DFT results

N2Ti5 (C2/c, no. 15), (31-1)-oriented surface by r2SCAN meta-GGA → surface energy 2.52 J/m2
Al2Au2Sr (I4/mmm, no. 139), (104)-oriented surface by r2SCAN meta-GGA → surface energy 1.00 J/m2
chalcopyrite As2BeSn, (116)-oriented surface by r2SCAN+rVV10 → surface energy 1.04 J/m2
Cu3SnTe4 (I-42m, no. 121), (211)-oriented surface by r2SCAN+rVV10 → surface energy 0.60 J/m2
Er2Ga2Mg (P4/mbm, no. 127), (201)-oriented surface by r2SCAN meta-GGA → surface energy 1.19 J/m2
As2CuTh (P4/nmm, no. 129), (101)-oriented surface by r2SCAN meta-GGA → surface energy 1.03 J/m2
GaIn7P8 (F-43m, no. 216), (311)-oriented surface by r2SCAN+rVV10 → surface energy 1.02 J/m2
ZrGa (I41/amd), (112) surface by r2SCAN meta-GGA → surface energy 1.69 J/m2
Te8Ti5 (C2/m, no. 12), (010)-oriented surface by r2SCAN meta-GGA → surface energy 0.39 J/m2
pyrochlore Bi2O7Ti2, (110)-oriented surface by r2SCAN meta-GGA (remark: perhaps lowered by a distortion) → surface energy 0.76 J/m2
AlCu4 (P213, no. 198), (221)-oriented surface by r2SCAN meta-GGA → surface energy 1.70 J/m2
MnFeGa (P63/mmc), (11-23) surface by r2SCAN meta-GGA → surface energy 1.68 J/m2
Pt2Mo-type Ni2V (Immm, no. 71), (015)-oriented surface, non-spin-polarized by r2SCAN meta-GGA → surface energy 2.99 J/m2
BaS3Sn (Pnma, no. 62), (012)-oriented surface by r2SCAN+rVV10 → surface energy 0.59 J/m2
GeN3Ti4 (P63/mmc, no. 194), (10-12)-oriented surface by r2SCAN meta-GGA → surface energy 1.91 J/m2
YZnGe (P63/mmc), (0001) surface by r2SCAN meta-GGA → surface energy 1.52 J/m2